1. Hf2TeO6(10-11) surface (No. 162): r2SCAN+rVV10 (remark: perhaps lowered by a distortion) surface energy γ 0.69 J m⁻²
2. Zn5Se4S (I-4m2), temperature: 300: Boltzmann equation in PET-MAD, on a structure that the potential relaxed and DFT didn't Tr(κL)/3 at 300 K (BTE, ML interatomic potential) 15.45 W/(m K), κL along the highest-κL direction (BTE, MLIP, 300 K) 16.70 W/(m K), lattice contribution to the thermal conductivity at 300 K, minimized over direction (Boltzmann equation, ML interatomic potential) 12.96 W/(m K), ratio of largest to smallest principal lattice thermal conductivity at 300 K from the phonon Boltzmann equation with a machine-learnt potential 1.29, average lattice thermal conductivity without isotope scattering at 300 K from the Boltzmann transport equation with a machine-learned interatomic potential 16.21 W/(m K), mode-averaged relative phonon linewidth ⟨Γ/ω⟩ (MLFF + BTE, 300 K) 1.12 %
3. AuCu3-type In3Sc(221) surface: r2SCAN work function 4.00 eV
4. Tc5YSi (No. 38): r2SCAN magnetic moment 0.00 μB per atom
5. InSb3O6(100) surface (No. 14): r2SCAN+rVV10 E_vac − E_VBM 6.29 eV
6. TiZr5N6 (No. 164): linear response in r2SCAN electron-phonon coupling constant λ 0.84
7. V2Al3LiS8 (No. 44): HSE06 calculated band gap 1.60 eV
8. Mn3Pt (P63/mmc), (10-11) surface: r2SCAN surface energy γ 1.76 J m⁻²